C₂H₄ adsorbate on the Al/Ru-terminated RuAl(110) facet / detailed balance with unit sticking on rev-vdW-DF2 (remark: this method missed its lab check on binding energies) / log10(k_des/s⁻¹) at 200 °C: 2.3 / log10(k_des/s⁻¹) at 300 °C: 4.8 / log10(k_des/s⁻¹) at 400 °C: 6.5
AlHI₂ on the Al-terminated (100) surface of NiAl / detailed balance with unit sticking on optB88-vdW//rev-vdW-DF2 (remark: the same calculation in rev-vdW-DF2 missed its lab check on binding energies) / log10(k_des/s⁻¹) at 200 °C: -13.7 / log10(k_des/s⁻¹) at 300 °C: -8.4 / log10(k_des/s⁻¹) at 400 °C: -4.7